DFT-PBEsol run on GaN, Ga-site Sc (Sc_Ga), 1/18 substitution finished: onset of strong absorption (10 per μm) = 3.515 eV, reflectance at 589 nm = 20.96 %, refractive index at 589 nm = 2.689, extinction coefficient at 589 nm = 0.025, refractive index at 193 nm = 2.598
DFT-r2SCAN run on CdAl4Sb3AsSe [Pm, no. 6] finished: onset of strong absorption (10 per μm) = 2.587 eV, reflectance at 589 nm = 31.43 %, refractive index at 589 nm = 3.546, extinction coefficient at 589 nm = 0.141, refractive index at 193 nm = 1.158, extinction coefficient at 193 nm = 2.379
r2SCAN+rVV10 run on CsKRb2Ca4As4 [I4mm] finished: onset of strong absorption (10 per μm) = 2.563 eV, reflectance at 589 nm = 24.35 %, refractive index at 589 nm = 2.948, extinction coefficient at 589 nm = 0.031, refractive index at 193 nm = 0.926, extinction coefficient at 193 nm = 1.089
DFT-r2SCAN run on AgZnInS3 [P1] finished: onset of strong absorption (10 per μm) = 2.888 eV, reflectance at 589 nm = 20.93 %, refractive index at 589 nm = 2.664, extinction coefficient at 589 nm = 0.229, refractive index at 193 nm = 2.352, extinction coefficient at 193 nm = 1.565